DFT results

Crystal & Space group & System & Method & Result \\
\hline
Mn$_2$CoZn & F-43m, cubic & - & DFT-LDA & DOS near E$_F$ (about ±0.2 eV) 0.817 states/eV per atom; Fermi-surface average of v$_F$ 1.518 10⁵ m/s; spin polarization around the Fermi energy 27.99 %; maximum local spin moment 3.171 μ_B \\
TaIr & - & (101) surface slab, ~11 Å slab cut parallel to {210} of the cubic parent structure, with Pd occupying the outermost Ir sites & r2SCAN meta-GGA & DOS near E$_F$ (about ±0.2 eV) 0.779 states/eV per atom \\